First-principles data

crystal & space group & case & method & remark & ionization energy [eV] \\
\hline
KMnCl3 & P4/mbm & (101) surface, 8.1 Å film & DFT-HSE06 & not the ground state & 7.92 \\
monoclinic ordered Mg0.25Zn0.75Se0.25Te0.75 & Cm, monoclinic & (010) slab, thickness t = 6.4 Å & DFT-r2SCAN & - & 5.78 \\
monoclinic GeO2 & P21/c, monoclinic & (001) slab, thickness t = 7.0 Å & MS-B86bl & - & 7.67 \\
orthorhombic SrMg2O3 & Immm, orthorhombic & (100) slab, thickness t = 8.3 Å & DFT-r2SCAN & - & 4.35 \\
orthorhombic Ca2ZrO4 & Pbam, orthorhombic & (100) slab, thickness t = 8.5 Å & DFT-HSE06 & - & 6.55 \\
orthorhombic Mg3SSe2 & Immm, orthorhombic & (100) slab, thickness t = 7.6 Å & DFT-HSE06 & - & 5.74 \\
monoclinic K2S2O5 & P21/m, monoclinic & (010) slab, thickness t = 12.3 Å & DFT-PBEsol & - & 5.68 \\
Sr4PbSe5 & I4/m & (100) surface, 4.9 Å film & PBEsol+D3 & - & 4.00 \\
monoclinic Bi2Sb4Se3Te6 & Cm, monoclinic & nanosheet, layer number N = 1 & r2SCAN+D3(BJ)-ATM & doubtful & 5.25 \\
Cs2TlSb & Imm2 & (100) surface, 9.2 Å film & DFT-PBEsol & - & 1.95 \\
monoclinic HfSnPtSe6 & Cm, monoclinic & nanosheet, number of layers: 2 & DFT (LDA) & - & 5.76 \\
scheelite-type GdVO4 & - & (001) slab, thickness t = 5.6 Å & HSE12s & - & 8.55 \\